DFT results

compound & symmetry & functional & calculated direct gap E$_{g}$^dir [eV] & lab value \\
\hline
cotunnite (PbCl2) & Pnma & HSE06 hybrid DFT & 4.96 & band gap 4.86 eV (orthorhombic, 5 K, from n=1 and n=2 excitons, assumed hydrogenic, exciton series) \\